amorphous SiO2 surface bearing 4.1 OH per square nanometer, etch step (*O)SiF3 + HBr(g) → *OH + SiBrF3(g) (HBr breaking the last Si-O back bond; once the site has reacted with 2 HF), reacting Si initially has nearest neighbors F at 1.56, 1.57 and 1.57 Å and O at 1.60 Å and loses its bond to the one at 1.60 Å, 1.45 nm² cell by transition-state theory on HSE06-D3(BJ)//r²SCAN+rVV10 with a ωB97M-V cluster correction (remark: r2SCAN+rVV10 missed its lab check on barriers; a lower path may exist; one patch of a glass that a learned potential made; one site of one small amorphous model; the surface is metastable, as it has a lower form) → log10(r/s⁻¹) for barrier crossing per vacant site from the gas at 1 Torr and 25 °C -15.2, log10(r/s⁻¹) for barrier crossing per vacant site from the gas at 1 Torr and 250 °C -7.9, log10(r/s⁻¹) for barrier crossing per vacant site from the gas at 1 Torr and 600 °C -3.9, base-10 logarithm of the first-order rate constant in s⁻¹ for reaction of the adsorbed reactant at 25 °C -11.4, base-10 logarithm of the first-order rate constant in s⁻¹ for reaction of the adsorbed reactant at 250 °C -1.5, base-10 logarithm of the first-order rate constant in s⁻¹ for reaction of the adsorbed reactant at 600 °C 3.7
Si(111), with one F on each top Si atom, etch step (*Si)3SiF + H2O(g) → (*Si)2SiF(OH) + *SiH (H2O breaking the Si-Si back bond), 1.15 nm² cell by transition-state theory on HSE06-D3(BJ)//r²SCAN+rVV10 with a ωB97M-V cluster correction (remark: r2SCAN+rVV10 missed its lab check on barriers) → log10(r/s⁻¹) for barrier crossing per vacant site from the gas at 1 Torr and 25 °C -19.5, log10(r/s⁻¹) for barrier crossing per vacant site from the gas at 1 Torr and 250 °C -10.2, log10(r/s⁻¹) for barrier crossing per vacant site from the gas at 1 Torr and 600 °C -5.1, base-10 logarithm of the first-order rate constant in s⁻¹ for reaction of the adsorbed reactant at 25 °C -13.1, base-10 logarithm of the first-order rate constant in s⁻¹ for reaction of the adsorbed reactant at 250 °C -2.6
β-Si3N4(0001) with 6.0 × 10¹⁴ NH2/cm² and 6.0 × 10¹⁴ NH/cm², etch step (*N)2(*NH)SiCl + HF(g) → (*N)2SiClF···*NH2 (HF adding across the Si-N back bond (to *NH)), simulation cell of 1.50 nm² by transition-state theory on HSE06-D3(BJ)//r²SCAN+rVV10 (remark: r2SCAN+rVV10 missed its lab check on barriers) → log10(r/s⁻¹) for barrier crossing per vacant site from the gas at 1 Torr and 250 °C -7.4, log10(r/s⁻¹) for barrier crossing per vacant site from the gas at 1 Torr and 600 °C -3.5, base-10 logarithm of the first-order rate constant in s⁻¹ for reaction of the adsorbed reactant at 25 °C -16.1, base-10 logarithm of the first-order rate constant in s⁻¹ for reaction of the adsorbed reactant at 250 °C -3.9, base-10 logarithm of the first-order rate constant in s⁻¹ for reaction of the adsorbed reactant at 600 °C 2.6
H-covered Si(001)-2×1, reaction SiH4(g) + H* → SiH3* + H2(g) (exchange with a surface group; the two bonds swap partners) at a surface Ge atom next to Ge, 2.36 nm² cell by transition-state theory on RPBE//r²SCAN+rVV10 (remark: not checked against measurements) → log10(rate/s⁻¹) per free site from the gas at 1 Torr, 400 °C -16.2, log10(rate/s⁻¹) per free site from the gas at 1 Torr, 600 °C -11.6, log10(rate/s⁻¹) per free site from the gas at 1 Torr, 800 °C -8.7, log10(rate/s⁻¹) per free site from the gas at 1 Torr, 1000 °C -6.6
Cl-covered Si(001)-2×1, with one C atom just under the site, reaction SiCl2(g) + Cl* → SiCl3* (insertion in a surface bond) at a surface Si atom, A = 2.36 nm² per surface cell by transition-state theory on rev-vdW-DF2//r²SCAN+rVV10 (remark: not checked against measurements) → log10(rate/s⁻¹) per free site from the gas at 1 Torr, 400 °C 0.1, log10(rate/s⁻¹) per free site from the gas at 1 Torr, 600 °C 0.4, log10(rate/s⁻¹) per free site from the gas at 1 Torr, 800 °C 0.6, log10(rate/s⁻¹) per free site from the gas at 1 Torr, 1000 °C 0.7, log₁₀ of the first-order rate constant for reaction from the adsorbed state, in s⁻¹, at 400 °C 9.0, log₁₀ of the first-order rate constant for reaction from the adsorbed state, in s⁻¹, at 600 °C 9.5
a-HfO2 with 6.7 F/nm², ligand transfer F* + SOCl2 → Cl* + SOFCl, which hands Cl to a top Hf atom (originally bonded to 5 F and 1 O), surface area of 1.19 nm² per cell by transition-state theory on RPBE//r²SCAN+rVV10 (remark: r2SCAN+rVV10 missed its lab check on barriers; a higher saddle may lie on the way; a lower path may exist; one patch of a glass that a learned potential made; the barrier may be largely the molecule's release from another site; the surface is metastable, as it has a lower form) → log10(rate/s⁻¹) per free site, from the gas at 1 Torr and 150 °C -12.5, log10(rate/s⁻¹) per free site, from the gas at 1 Torr and 250 °C -10.0, log10(rate/s⁻¹) per free site, from the gas at 1 Torr and 350 °C -8.2
α-AlF3(01-12) with one added AlF3 unit, ligand transfer F* + SiCl4 → Cl* + SiFCl3, which hands Cl to the added Al atom (originally bonded to 5 F; already with 1 Cl in place of as many F), 1.92 nm² cell by transition-state theory on HSE06-D3(BJ)//r²SCAN+rVV10 (remark: r2SCAN+rVV10 missed its lab check on barriers; a lower path may exist; the barrier may be largely the molecule's release from another site) → log10(rate/s⁻¹) per free site, from the gas at 1 Torr and 150 °C -7.0, log10(rate/s⁻¹) per free site, from the gas at 1 Torr and 250 °C -5.3, log10(rate/s⁻¹) per free site, from the gas at 1 Torr and 350 °C -4.2, log10 of the first-order rate constant in s⁻¹ for reaction of the adsorbed reactant at 150 °C -2.6, log10 of the first-order rate constant in s⁻¹ for reaction of the adsorbed reactant at 250 °C 0.3, log10 of the first-order rate constant in s⁻¹ for reaction of the adsorbed reactant at 350 °C 2.3
clean Ge(001)-2x1 with its in-plane lattice constant changed by +1.5%, reaction Si2H6(g) → Si2H5* + H* (dissociative adsorption) at the two atoms of one dimer (bare Ge and bare Ge), A = 2.64 nm² per surface cell by transition-state theory on rev-vdW-DF2//r²SCAN+rVV10 (remark: r2SCAN+rVV10 missed its lab check on barriers) → log10(rate/s⁻¹) per free site from the gas at 1 Torr, 300 °C 0.3, log10(rate/s⁻¹) per free site from the gas at 1 Torr, 400 °C 0.5, log10(rate/s⁻¹) per free site from the gas at 1 Torr, 500 °C 0.7, log₁₀ of the first-order rate constant for reaction from the adsorbed state, in s⁻¹, at 300 °C 7.6, log₁₀ of the first-order rate constant for reaction from the adsorbed state, in s⁻¹, at 400 °C 8.3, log₁₀ of the first-order rate constant for reaction from the adsorbed state, in s⁻¹, at 500 °C 8.8
clean NiO(100) surface, etch step *Ni + *OH + HBr(g) → *Ni-Br + H2O(g) (HBr turning OH into H2O; once the site has reacted with 1 HBr), surface area of 1.38 nm² per cell by transition-state theory on r²SCAN+rVV10 (remark: not checked against measurements; a barrierless path may exist; no Hubbard U) → log10(rate/s⁻¹) per free site, from the gas at 1 Torr and 250 °C 2.8, log10(rate/s⁻¹) per free site, from the gas at 1 Torr and 600 °C 2.9, log10 of the first-order rate constant in s⁻¹ for reaction of the adsorbed reactant at 25 °C 1.2, log10 of the first-order rate constant in s⁻¹ for reaction of the adsorbed reactant at 250 °C 6.3, log10 of the first-order rate constant in s⁻¹ for reaction of the adsorbed reactant at 600 °C 9.0